Simulation summary

β-Ga2O3 in C2/m, V on Ga's site, octahedral Ga site, charge +2, no free-carrier scattering, 1e20 defects/cm³
functional: PBEsol (partly with r2SCAN force constants) + T-matrix and Boltzmann transport
remark: the same calculation in r2SCAN missed its lab check on dopants that give free carriers; the defect's scattering is probably a little low; the change in the bonds probably reaches beyond the atoms calculated; the longest shear waves are probably too slow
mean phonon-defect scattering rate τ⁻¹ at a frequency of 1 THz: 1.1 ns⁻¹